Simulation summary

Q: What does DFT-r2SCAN give for orthorhombic TiCuZnSn (Pmmm)?
A: The elastic modulus c44 is 69.6 GPa, the elastic modulus c55 is 70.9 GPa and the elastic modulus c66 is 80.3 GPa.

Q: What does r2SCAN+U give for monoclinic K2Co(HPO3)2·2H2O (C2/m)?
A: The elastic modulus c46 is 1.3 GPa.

Q: What does r2SCAN+rVV10 give for triclinic C5H8N4O6 (P-1)?
A: The bulk modulus B is 21 GPa.

Task: estimate the r2SCAN+U result for triclinic CrVO3 (P1).
Answer: electron effective mass at 29° from the b axis 3.4 m₀, m_e* (21° from a*) 4.6 m₀ and electron effective mass along a direction 8° from [01−1] 7.4 m₀

Q: What does DFT-r2SCAN give for Sc4TiPt5 (P4/mmm)?
A: The mean Bader atomic volume of scandium is 10.1 Å3, the mean Bader atomic volume of titanium is 9.4 Å3 and the mean Bader atomic volume of platinum is 24.7 Å3.

Task: estimate the DFT-r2SCAN result for monoclinic Sr2MgAg2 (C2/m).
Answer: electronic density of states at the Fermi level N(E_F) 0.52 per eV per atom

Q: What does DFT-r2SCAN give for monoclinic Eu2Os3B5 (C2)?
A: The Eu-site μ_spin magnitude (incl. SOC) is 6.57 μ_B.

Task: estimate the DFT-r2SCAN result for tetragonal LaYRu4P4 (P4/mmm).
Answer: elastic modulus c11 322 GPa, elastic modulus c12 123 GPa, elastic modulus c13 80.3 GPa, elastic modulus c33 156 GPa, elastic modulus c44 63.8 GPa and elastic modulus c66 151 GPa

Q: What does r2SCAN+U give for monoclinic AlVO3 (P21/m)?
A: The maximum sphere-projected spin moment is 1.55 μ_B.

Q: What does r2SCAN+U give for monoclinic Sr7CaMn3Ti5O24 (Cm)?
A: The formation energy per atom is -3.10 eV per atom.

Q: What does r2SCAN+rVV10 give for tetragonal In2SnSe (I-42d)?
A: The 450 nm reflectance is 38 %, the 550 nm reflectance is 39 %, the 633 nm reflectance is 42 % and the 650 nm reflectance is 42 %.

Q: What does DFT-r2SCAN give for tetragonal Hf2AuAl2 (P4/mbm)?
A: The hafnium 5d density of states at the Fermi energy per eV per hafnium atom is 0.42, the gold 5d density of states at the Fermi energy per eV per gold atom is 0.058 and the aluminum 3p density of states at the Fermi energy per eV per aluminum atom is 0.099.